First-principles data

| Formula | Space group | System | Theory | Result |
|---|---|---|---|---|
| InAl3C2O2 | P3m1 | - | PBE | density of states within about 0.4 eV of the Fermi level 0.099 states/eV per atom |
| AlNiCo2 | I4/mmm | - | vdW-DF-cx | density of states within about 0.4 eV of the Fermi level 1.216 states/eV per atom; spin polarisation near the Fermi level -58.74 %; largest spin moment on one atom 1.200 μB |
| ZrTiC2 | R-3m | neutral Ti-on-Zr antisite, 28-atom cell | LAK | density of states within about 0.4 eV of the Fermi level 0.138 states/eV per atom |
| CoAu | P4/mmm | - | PBEsol | density of states within about 0.4 eV of the Fermi level 1.297 states/eV per atom; spin polarisation near the Fermi level -77.44 %; largest spin moment on one atom 1.702 μB; Drude plasma energy (mean over directions) 6.632 eV; Drude plasma energy (in the basal plane) 6.658 eV; Drude plasma energy (along c) 6.580 eV |
| Ti | Fm-3m | - | r2SCAN | density of states within about 0.4 eV of the Fermi level 1.559 states/eV per atom |
| In4CuAg | I422 | neutral vacant Ag site, 24-atom cell | PBE+D4 | density of states within about 0.4 eV of the Fermi level 0.403 states/eV per atom |
| Ni5Co4Fe3 | Pmm2 | - | PBEsol | density of states within about 0.4 eV of the Fermi level 0.887 states/eV per atom; spin polarisation near the Fermi level -45.08 %; largest spin moment on one atom 2.739 μB |
| NiCuAl2 | P4/mmm | Pt substituting for Ni, 25% Pt | rSCAN | density of states within about 0.4 eV of the Fermi level 0.240 states/eV per atom |
| Pt6CoHf | P4/mmm | - | PBEsol | density of states within about 0.4 eV of the Fermi level 1.012 states/eV per atom; largest spin moment on one atom 2.148 μB |
| TiZrSe2Te2 | P2/m | neutral vacant Zr site, under -0.8% of biaxial strain in the (001) plane (on the ordered crystal's own axes), 24-atom cell | LDA | density of states within about 0.4 eV of the Fermi level 0.383 states/eV per atom |
| Zr3HfC4 | Pm-3m | neutral vacant C site (next to 2 Hf and 4 Zr), 32-atom cell | r2SCAN | density of states within about 0.4 eV of the Fermi level 0.188 states/eV per atom |
| Zr3TiN4 | P4/mmm | Cl substituting for N (next to 1 Ti and 5 Zr), 1 in 16 | PBEsol | density of states within about 0.4 eV of the Fermi level 0.390 states/eV per atom |